Simulation summary

Within DFT-PBEsol, Y4Si3GeO14 in P21 is found to have a total (electronic + ionic) dielectric constant of 10.6.

CaMgC₃ in Pmn2₁, no. 31 was studied in DFT-PBEsol, where its total (electronic + ionic) dielectric constant equals 12.8.

Within DFT-PBEsol, AlVO₄ (aluminum orthovanadate) in Cmcm, no. 63 is found to have a total (electronic + ionic) dielectric constant of 9.3.

Within DFT-PBEsol, HfZr₂SnO₈ in P-42m, no. 111 is found to have a total (electronic + ionic) dielectric constant of 35.1.

Within DFT-PBEsol, PbSbO₂I in Cmcm, no. 63 is found to have a total (electronic + ionic) dielectric constant of 26.7.

Within DFT-PBEsol, Hf₂ZrTiO₈ in Imm2, no. 44 is found to have a total (electronic + ionic) dielectric constant of 58.3.

Within DFT-PBEsol, BeZnCd₂SeTe₃ in Cm, no. 8 (remark: doubtful) is found to have a total (electronic + ionic) dielectric constant of 11.1.

Within DFT-PBEsol, BeZnTeS in Cm is found to have a total (electronic + ionic) dielectric constant of 9.8.

Within DFT-PBEsol, Na₂SnI₂Cl₂ in Cmmm, no. 65 (remark: doubtful) is found to have a total (electronic + ionic) dielectric constant of 15.4.

Within DFT-PBEsol, BeNa₂SiSe₄ in I-4, no. 82 is found to have a total (electronic + ionic) dielectric constant of 10.5.

Within DFT-PBEsol, ZnIn₂Se₄ (zinc indium selenide) in P-42m, no. 111 (remark: doubtful) is found to have a total (electronic + ionic) dielectric constant of 11.9.

Within DFT (r2SCAN), Ca₂GeO₄ (calcium orthogermanate) in Fddd, no. 70 is found to have a total (electronic + ionic) dielectric constant of 8.7.

Ca3Y3AsP2S3 in Cm was studied in DFT-PBEsol (remark: doubtful), where its total (electronic + ionic) dielectric constant equals 21.1.

Ag₂B₂SSe₃ in C2, no. 5 was studied in DFT-PBEsol, where its total (electronic + ionic) dielectric constant equals 11.1.

Within GAM, ScInN2 in Pmc21 is found to have a total (electronic + ionic) dielectric constant of 13.3.

Within DFT-PBEsol, MgCu₂SiSSe₃ in Cm, no. 8 (remark: doubtful) is found to have a total (electronic + ionic) dielectric constant of 10.3.

Within DFT (r2SCAN), NaNbO3 in R3c is found to have a total (electronic + ionic) dielectric constant of 39.4. In the lab, NaNbO3 (perovskite, Pbcm) shows a static permittivity of 350.

Within DFT-PBEsol, Cd4S2TeSe in I-4 (remark: doubtful) is found to have a total (electronic + ionic) dielectric constant of 11.2.

Within DFT-PBEsol, KClF₆ in R-3, no. 148 is found to have a total (electronic + ionic) dielectric constant of 10.8.

Within DFT-PBEsol, Al₆AsP₅ in Cm, no. 8 is found to have a total (electronic + ionic) dielectric constant of 10.7.

K₂LiGaP₂ in Ibam, no. 72 was studied in DFT-PBEsol, where its total (electronic + ionic) dielectric constant equals 11.9.

Within DFT-PBEsol, ZrGeO4 in P4/nbm is found to have a total (electronic + ionic) dielectric constant of 21.1.

Within DFT-PBEsol, MgLi₂SiSeS₃ in Cm, no. 8 is found to have a total (electronic + ionic) dielectric constant of 7.1.

rutile SnO2 in P42/mnm was studied in DFT-PBEsol (remark: doubtful), where its total (electronic + ionic) dielectric constant equals 12.3. In the lab, SnO2 (P42/mnm) shows a static permittivity of 14 (cassiterite, natural mineral, dielectric-liquid separation method).

BeZnSiGeAs4 in I-4 was studied in DFT-PBEsol (remark: doubtful), where its total (electronic + ionic) dielectric constant equals 14.4.

CuInCl₄ in I-4, no. 82 was studied in DFT-PBEsol (remark: doubtful), where its total (electronic + ionic) dielectric constant equals 6.1.

Within DFT-PBEsol, Mg3HgTeSe3 in R3m (remark: doubtful) is found to have a total (electronic + ionic) dielectric constant of 10.5.

Within DFT-PBEsol, HgAl₂SnO₆ in R-3, no. 148 is found to have a total (electronic + ionic) dielectric constant of 12.6.

Within r2SCAN+D3(BJ), Sr2ZnO3 in C2/c is found to have a total (electronic + ionic) dielectric constant of 14.7.

ScInO₃ in R-3, no. 148 was studied in DFT-PBEsol, where its total (electronic + ionic) dielectric constant equals 13.5.

Mg₂HgZnSe₄ in I-42m, no. 121 was studied in DFT-PBEsol (remark: doubtful), where its total (electronic + ionic) dielectric constant equals 10.7.

Sc₄In₃N₇ in R3, no. 146 was studied in DFT-PBEsol, where its total (electronic + ionic) dielectric constant equals 44.4.